DFT results

formula  symmetry  case  functional  result
Mg-Au-Al compound Mg₂AuAl  P6₃/mmc  (0001) facet, outermost layer Mg, subsurface AuAl  r2SCAN  perpendicular relaxation of the outermost magnesium atoms away from the slab's central plane -0.11 Å
V₁₀Si₆C (101̄1) surface  P3̄1m  outermost layer V, subsurface VSi  r2SCAN  perpendicular relaxation of the outermost vanadium atoms away from the slab's central plane -0.28 Å
Pt₆B (platinum boride)  C2/c  (110) facet, outermost layer Pt, subsurface B, Pt and Pt  r2SCAN  perpendicular relaxation of the outermost platinum atoms away from the slab's central plane -0.27 Å
SrPb  Cmcm  (001) surface, ending in half a plane of SrPb over SrPb  r2SCAN  perpendicular relaxation of the outermost lead atoms away from the slab's central plane 0.04 Å; perpendicular relaxation of the outermost strontium atoms away from the slab's central plane -0.10 Å
Mg₂Ni₃Si Laves phase (101̄1) surface  -  outermost layer a half-occupied layer of Ni, subsurface Mg  r2SCAN  perpendicular relaxation of the outermost nickel atoms away from the slab's central plane -0.16 Å
CsHg5Cl11  C2/m  (11-1) surface, ending in half a plane of CsCl2 over Cl  r2SCAN+rVV10  perpendicular relaxation of the outermost chlorine atoms away from the slab's central plane -0.02 Å; perpendicular relaxation of the outermost cesium atoms away from the slab's central plane 0.02 Å
Y₄Zr₃O₁₂ (yttrium zirconium oxide)  P1̄  (011̄) facet, outermost layer O, subsurface O, O, O and O  r2SCAN  perpendicular relaxation of the outermost oxygen atoms away from the slab's central plane -0.14 Å
Ca₂Pt₆B (calcium platinum boride)  Fm3̄m  (111) facet, outermost layer CaPt₃, subsurface B  r2SCAN  perpendicular relaxation of the outermost calcium atoms away from the slab's central plane 0.38 Å; perpendicular relaxation of the outermost platinum atoms away from the slab's central plane -0.11 Å
ScZrMoO₆ (scandium zirconium molybdenum oxide)  P4₂nm  (100) facet, outermost layer O, subsurface 2 O  r2SCAN+U  perpendicular relaxation of the outermost oxygen atoms away from the slab's central plane 0.00 Å
Ba₂MnTeO₆ (111) surface  Fm3̄m  outermost layer a half-occupied layer of Mn, subsurface BaO₃  r2SCAN+U  perpendicular relaxation of the outermost manganese atoms away from the slab's central plane -0.44 Å
Ti₂CN (101̄4) surface  R3̄m  outermost layer Ti₂CN, subsurface Ti₂CN  r2SCAN  perpendicular relaxation of the outermost titanium atoms away from the slab's central plane -0.11 Å; perpendicular relaxation of the outermost nitrogen atoms away from the slab's central plane 0.00 Å; perpendicular relaxation of the outermost carbon atoms away from the slab's central plane 0.04 Å
Fe₁₀Si (iron silicide)  C2/m  (112) facet, outermost layer Fe₁₀Si, subsurface Fe₁₀Si  r2SCAN  perpendicular relaxation of the outermost iron atoms away from the slab's central plane -0.01 Å; perpendicular relaxation of the outermost silicon atoms away from the slab's central plane -0.06 Å
Ni-Pd compound Ni₃Pd₇  C2/m  (010) facet, outermost layer Ni₃Pd₇, subsurface Ni₃Pd₇  r2SCAN  perpendicular relaxation of the outermost nickel atoms away from the slab's central plane -0.14 Å; perpendicular relaxation of the outermost palladium atoms away from the slab's central plane 0.05 Å
SiN₂ (201) surface  Pa3̄  outermost layer N, subsurface N and 2 Si  r2SCAN  perpendicular relaxation of the outermost nitrogen atoms away from the slab's central plane -0.01 Å
Na₃POS₃ (010) surface  Cmc2₁  outermost layer Na₂S, subsurface NaS₂  r2SCAN  perpendicular relaxation of the outermost sulfur atoms away from the slab's central plane 0.02 Å; perpendicular relaxation of the outermost sodium atoms away from the slab's central plane -0.18 Å
C₁₂H₆KN₄O₂S (101̄) surface  P2₁/m  outermost layer H, subsurface H, C, a half-occupied layer of H, C, H, C, CH and N  r2SCAN+rVV10  perpendicular relaxation of the outermost hydrogen atoms away from the slab's central plane -0.02 Å
CaRh₃B₂ (calcium rhodium boride)  P6/mmm  (101̄0) facet, outermost layer a half-occupied layer of CaRh, subsurface B  r2SCAN  perpendicular relaxation of the outermost rhodium atoms away from the slab's central plane -0.15 Å; perpendicular relaxation of the outermost calcium atoms away from the slab's central plane -0.33 Å
In-Bi compound In₆Bi  R3̄  (112̄0) facet, outermost layer In, subsurface In and In  r2SCAN  perpendicular relaxation of the outermost indium atoms away from the slab's central plane -0.36 Å
YAlS3  Pnma  (121) surface, ending in S (out of 3 S) over 2 S (out of 3 S) and S  r2SCAN  perpendicular relaxation of the outermost sulfur atoms away from the slab's central plane 0.21 Å
Gd-Cu compound GdCu  Pm3̄m  (111) facet, outermost layer a half-occupied layer of Cu, subsurface Gd  r2SCAN  perpendicular relaxation of the outermost copper atoms away from the slab's central plane -0.49 Å
Bi₂(SeO₃)₂(SeO₄)  C2/c  (310) facet, outermost layer Bi, subsurface BiO₃  r2SCAN  perpendicular relaxation of the outermost bismuth atoms away from the slab's central plane -0.47 Å
Sr₄Nb₂O₉ (strontium niobium oxide)  P6₃/m  (0001) facet, outermost layer a half-occupied layer of Sr, subsurface 3 O  r2SCAN  perpendicular relaxation of the outermost strontium atoms away from the slab's central plane -0.29 Å
TbCo₂B₂ (terbium cobalt boride)  I4/mmm  (101) facet, outermost layer B, subsurface Co  r2SCAN  perpendicular relaxation of the outermost boron atoms away from the slab's central plane -0.13 Å
Fe2Co3Ge  P-3m1  (01-12) surface, ending in Fe2Co3Ge over Fe2Co3Ge  r2SCAN  perpendicular relaxation of the outermost iron atoms away from the slab's central plane -0.04 Å; perpendicular relaxation of the outermost cobalt atoms away from the slab's central plane -0.10 Å; perpendicular relaxation of the outermost germanium atoms away from the slab's central plane 0.11 Å